Task: estimate the HSE06 result for Ge5Si (P-62m, no. 189).
Answer: mean atomic volume 22.4 Å3/atom

Task: estimate the PBEsol result for Cr5MoGe2 (P-4m2, no. 115).
Answer: mean atomic volume 12.2 Å3/atom

Task: estimate the PBEsol result for PtPd3Te8 (P-3m1).
Answer: mean atomic volume 24.0 Å3/atom

Q: What does TM give for ordered Ba0.5Sr0.5NiO3 (P-6m2, no. 187)?
A: The mean atomic volume is 12.5 Å3/atom.